First-principles data

r2SCAN run on Ba-doped polar orthorhombic HfO2 (Pca2₁) with Ba on 3.12% of cation sites and charge-compensating vacancies on 1.56% of O sites, (001) film, +1% biaxial strain, one Hf31BaO63 SQS (remark: not checked against measurements) finished: εr^S (static, mean) = 23.4, through-thickness static dielectric constant at fixed strain = 24.2, ⟨ε∞⟩ = 4.67, ε11^S (static, a = long axis) = 20.6, low-frequency dielectric constant along [010], clamped cell = 25.3, ε33^S (static, polar axis c) = 24.2
LDA run on HfO2 in the tetragonal P42/nmc structure with Gd replacing 6.25% of the cations, charge-balanced by vacancies on 1.56% of the O sites, εxx = εyy = -3% referred to the polar phase's (001) plane, this phase's own lowest-energy orientation, one SQS realization, Hf30Gd2O63 (remark: the same calculation in r2SCAN+rVV10 missed its lab check) finished: εr^S (static, mean) = 33.9, zero-frequency relative permittivity along the film normal at constant strain, with the tetrad axis parallel to the normal = 21.1, lowest principal static dielectric constant at constant strain = 21.0, intermediate principal static κ at fixed strain = 39.6, ε_max^S (static, largest principal value) = 41.3
LDA run on perovskite SrTiO3 with 1 Zr for Ti in 4 formula units, (111) film clamped to the lattice of SrRuO3, space group P1, pseudocubic axes a ≤ b ≤ c, single domain at 0 K and fixed strain (remark: the same calculation in r2SCAN+rVV10 missed its lab check; a very soft mode makes the permittivity uncertain normal to the film; functionals disagree over twofold along one direction; for one orientation of the dopants; the cell is polar, so this may be a frozen ferroelectric's response; omits the quantum motion that keeps real SrTiO3 non-polar) finished: average total (electronic + ionic) dielectric constant = 207, static out-of-plane permittivity = 248, static relative permittivity along the a axis = 348, static κ along the b axis = 210, static permittivity parallel to the c axis = 62.5
r²SCAN+rVV10 with PBEsol's Born charges and ε∞ run on rutile TiO2 with 1 Ti replaced by Be and 1 by W in a supercell of 8 formula units, lowest in energy of the configurations sampled, zero-stress P1 structure, undistorted rutile axes a ≤ b, monodomain at 0 K with strain held fixed (remark: this method missed its lab check; the rutile cell is partly reconstructed; the cell is polar, so this may be a frozen ferroelectric's response; undoped rutile TiO2 comes out much too soft) finished: average total (electronic + ionic) dielectric constant = 55.0, static relative permittivity along the a axis = 57.8, static κ along the b axis = 63.4, static permittivity parallel to the c axis = 43.6
HSE06 run on Al-substituted m-phase HfO2 (P21/c) with an Al cation fraction of 6.25% and a compensating O-vacancy fraction of 1.56%, zero external stress, random alloy modelled by one Hf30Al2O63 SQS finished: εr^S (static, mean) = 16.7, lowest principal static dielectric constant at constant strain = 14.3, intermediate principal static κ at fixed strain = 17.1, ε_max^S (static, largest principal value) = 18.7
PBEsol run on Er-substituted m-phase ZrO2 (P21/c) with an Er cation fraction of 12.5% and a compensating O-vacancy fraction of 3.12%, zero external stress, random alloy modelled by one Zr28Er4O62 SQS finished: εr^S (static, mean) = 20.1, lowest principal static dielectric constant at constant strain = 17.3, intermediate principal static κ at fixed strain = 20.6, ε_max^S (static, largest principal value) = 22.4
PBEsol run on polar orthorhombic (Pca21) HfO2 with Al on 3.12% of the cation sites and Nb on 3.12% of the cation sites, zero external stress, random alloy modelled by one Hf30AlNbO64 SQS finished: εr^S (static, mean) = 23.1, ε11^S (static, a = long axis) = 20.3, low-frequency dielectric constant along [010], clamped cell = 25.5, ε33^S (static, polar axis c) = 23.5
r²SCAN+rVV10 run on Al-doped polar orthorhombic Hf0.5Zr0.5O2 (Pca2₁) with Al on 6.25% of cation sites and charge-compensating vacancies on 1.56% of O sites, (111) film, -1% biaxial strain, one Hf15Zr15Al2O63 SQS (remark: not checked against measurements) finished: εr^S (static, mean) = 25.9, through-thickness static dielectric constant at fixed strain = 26.9, ⟨ε∞⟩ = 4.79, ε11^S (static, a = long axis) = 19.5, low-frequency dielectric constant along [010], clamped cell = 24.9, ε33^S (static, polar axis c) = 33.4
LDA run on polar orthorhombic ZrO2 with Sn substituting for 3.12% of the cations, zero external stress, random alloy modelled by one Zr31SnO64 SQS finished: εr^S (static, mean) = 24.4, ε11^S (static, a = long axis) = 21.1, low-frequency dielectric constant along [010], clamped cell = 26.5, ε33^S (static, polar axis c) = 25.7
r²SCAN+rVV10 run on monoclinic P21/c Hf0.5Zr0.5O2, εxx = εyy = +1% referred to the polar phase's (011) plane, this phase's own lowest-energy orientation, one SQS realization, Hf16Zr16O64 (remark: not checked against measurements) finished: εr^S (static, mean) = 20.2, static permittivity normal to the film (at fixed strain, with its long axis in the film's plane and its twofold axis at about 45° to the film's normal) = 22.1, ⟨ε∞⟩ = 4.80, lowest principal static dielectric constant at constant strain = 15.5, intermediate principal static κ at fixed strain = 22.1, ε_max^S (static, largest principal value) = 23.0
r2SCAN run on tetragonal (P42/nmc) ZrO2 with N on 1.56% of the anion sites and F on 1.56% of the anion sites, stress-free, Zr32O62NF cell (remark: the same calculation in r2SCAN+rVV10 missed its lab check) finished: εr^S (static, mean) = 60.8, lowest principal static dielectric constant at constant strain = 18.5, intermediate principal static κ at fixed strain = 78.3, ε_max^S (static, largest principal value) = 85.6
PBEsol run on Sc-doped polar orthorhombic ZrO2 (Pca2₁) with Sc on 6.25% of cation sites and charge-compensating vacancies on 1.56% of O sites, (001) film, -3% biaxial strain, one Zr30Sc2O63 SQS (remark: not checked against measurements) finished: εr^S (static, mean) = 24.3, through-thickness static dielectric constant at fixed strain = 28.0, ⟨ε∞⟩ = 5.48, ε11^S (static, a = long axis) = 20.4, low-frequency dielectric constant along [010], clamped cell = 24.5, ε33^S (static, polar axis c) = 28.0
r²SCAN+rVV10 with PBEsol's Born charges and ε∞ run on perovskite cell of 8 SrTiO3 units with co-substitution of 6 Sr by La and 6 Ti by Al, one quasi-random cell, stress-free, space group Ama2, pseudocubic axes a ≤ b ≤ c, single domain at 0 K and fixed strain (remark: this method missed its lab check; omits the quantum motion that keeps real SrTiO3 non-polar) finished: average total (electronic + ionic) dielectric constant = 30.4, static relative permittivity along the a axis = 34.4, static κ along the b axis = 28.5, static permittivity parallel to the c axis = 28.5
LDA run on tetragonal (P42/nmc) HfO2 with Nd on 18.8% of the cation sites and compensating vacancies on 4.69% of the O sites, stress-free, one quasi-random Hf26Nd6O61 cell (remark: the same calculation in r2SCAN+rVV10 missed its lab check; the tetragonal cell is distorted, and is tetragonal only on average; nearer to cubic than to tetragonal) finished: εr^S (static, mean) = 28.2, lowest principal static dielectric constant at constant strain = 24.2, intermediate principal static κ at fixed strain = 28.1, ε_max^S (static, largest principal value) = 32.3
r²SCAN+rVV10 with PBEsol's Born charges and ε∞ run on Ga-substituted SrTiO3 perovskite (2 Ga replacing Ti, 1 O vacancy, 4-f.u. cell), lowest arrangement found, stress-free, space group Amm2, pseudocubic axes a ≤ b ≤ c, single domain at 0 K and fixed strain (remark: this method missed its lab check; omits the quantum motion that keeps real SrTiO3 non-polar) finished: average total (electronic + ionic) dielectric constant = 47.7, static relative permittivity along the a axis = 34.7, static κ along the b axis = 84.0, static permittivity parallel to the c axis = 24.5
r²SCAN+rVV10 with PBEsol's Born charges and ε∞ run on LaAlO3 perovskite, (001) film coherently strained by -3% in plane, I4/mcm, pseudocubic frame with a ≤ b, monodomain at 0 K and fixed strain (remark: not checked against measurements) finished: average total (electronic + ionic) dielectric constant = 23.1, static out-of-plane permittivity = 30.2, static relative permittivity along the a axis = 19.6, static κ along the b axis = 19.6, static permittivity parallel to the c axis = 30.2
PBEsol run on tetragonal (P42/nmc) HfO2 with La on 12.5% of the cation sites and Ta on 12.5% of the cation sites, stress-free, one quasi-random Hf24La4Ta4O64 cell (remark: the same calculation in r2SCAN+rVV10 missed its lab check; the tetragonal cell is distorted, and is tetragonal only on average) finished: εr^S (static, mean) = 35.6, lowest principal static dielectric constant at constant strain = 23.3, intermediate principal static κ at fixed strain = 40.3, ε_max^S (static, largest principal value) = 43.2
PBEsol run on tetragonal polymorph of ZrO2 (P42/nmc) with titanium replacing 6.25% of the host cations, εxx = εyy = 0% referred to the polar phase's (111) plane, this phase's own lowest-energy orientation, one SQS realization, Zr30Ti2O64 (remark: the same calculation in r2SCAN+rVV10 missed its lab check) finished: εr^S (static, mean) = 57.7, out-of-plane static permittivity at fixed strain, fourfold axis about 55° from the film normal = 40.6, lowest principal static dielectric constant at constant strain = 20.1, intermediate principal static κ at fixed strain = 48.9, ε_max^S (static, largest principal value) = 104.2
LDA run on TiO2 (anatase, 8 f.u.) with P on 2 of the Ti sites and N on 2 of the O sites, lowest-energy arrangement identified, zero stress, space group P21, ideal anatase setting with a ≤ b, monodomain, clamped (constant-strain) response at 0 K (remark: the same calculation in r2SCAN+rVV10 missed its lab check) finished: average total (electronic + ionic) dielectric constant = 22.4, static relative permittivity along the a axis = 26.0, static κ along the b axis = 26.0, static permittivity parallel to the c axis = 15.2
HSE06 run on monoclinic (P21/c) ZrO2 with N on 6.25% of the anion sites and compensating vacancies on 3.12% of the O sites, stress-free, Zr32O58N4 cell finished: εr^S (static, mean) = 19.3, lowest principal static dielectric constant at constant strain = 17.1, intermediate principal static κ at fixed strain = 20.0, ε_max^S (static, largest principal value) = 20.8
PBEsol run on m-phase Hf0.5Zr0.5O2 (P21/c), uncompensated V_O site fraction 4.69%, zero external stress, random alloy modelled by one Hf16Zr16O61 SQS (remark: not checked against measurements) finished: εr^S (static, mean) = 20.1, ⟨ε∞⟩ = 5.99, lowest principal static dielectric constant at constant strain = 16.4, intermediate principal static κ at fixed strain = 20.5, ε_max^S (static, largest principal value) = 23.3
LDA run on rutile TiO2 with 1 Sn for Ti in 8 formula units, (110) film clamped to the lattice of RuO2, space group C2/m, the ideal rutile cell's axes a ≤ b, single domain at 0 K and fixed strain (remark: the same calculation in r2SCAN+rVV10 missed its lab check; a very soft mode makes the permittivity uncertain normal to the film; functionals disagree on whether it's polar; undoped rutile TiO2 comes out much too soft) finished: average total (electronic + ionic) dielectric constant = 242, static out-of-plane permittivity = 255, static relative permittivity along the a axis = 219, static κ along the b axis = 219, static permittivity parallel to the c axis = 289
r2SCAN run on polar orthorhombic (Pca21) Hf0.5Zr0.5O2 with Ca on 6.25% of the cation sites and compensating vacancies on 3.12% of the O sites, stress-free, one quasi-random Hf15Zr15Ca2O62 cell finished: εr^S (static, mean) = 23.4, ε11^S (static, a = long axis) = 20.5, low-frequency dielectric constant along [010], clamped cell = 24.1, ε33^S (static, polar axis c) = 25.8
PBEsol run on polar orthorhombic (Pca21) HfO2, (001) film at -1% biaxial strain (remark: not checked against measurements) finished: εr^S (static, mean) = 21.4, through-thickness static dielectric constant at fixed strain = 21.6, ⟨ε∞⟩ = 5.14, ε11^S (static, a = long axis) = 19.2, low-frequency dielectric constant along [010], clamped cell = 23.4, ε33^S (static, polar axis c) = 21.6